DFT results

pristine Si(001)(2×1), band of the antisymmetric Sn-H stretch of SnH3 bonded to Si (one mode per cell) at the reacting site after the step SnH4(g) → SnH3* + H* (at the two atoms of one dimer (bare Si and bare Si)), simulation cell of 2.4 nm² / rev-vdW-DF2 (remark: not checked against measurements; the product may have lower forms) / integrated IR absorption intensity per cell, polarised along the surface normal 5.2 km/mol